formula, symmetry, method, result
MnTa2Te6, C2/m, r2SCAN+rVV10, enthalpy of formation -0.4 eV atom⁻¹
KHgF, P4/nmm, r2SCAN+rVV10, average volume of potassium atoms by Bader partitioning 19.3 Å^3; average volume of mercury atoms by Bader partitioning 33.3 Å^3; average volume of fluorine atoms by Bader partitioning 16.5 Å^3
tetragonal GeP4SiZn2, I-4, r2SCAN, average Zn Bader charge 0.66 e; average Ge Bader charge 0.78 e; average Si Bader charge 2.12 e; average P Bader charge -1.06 e
monoclinic Au2Ga2PtSn2, C2/m, r2SCAN, ω_p 6.06 eV; √⟨v_F²⟩ 8.85 ×10⁵ m/s; resistivity–mean free path product (ρλ) 12.6 ×10⁻¹⁶ Ω m²; lowest Drude plasma frequency 4.69 eV; Drude plasma energy (maximum over directions) 6.77 eV; best-axis ρλ 10.6 ×10⁻¹⁶ Ω m²